In2GaPSb2 [I-4m2] by PBEsol → frequency of the lowest Γ-point optical mode (negative values denote imaginary frequencies) 42.34 1/cm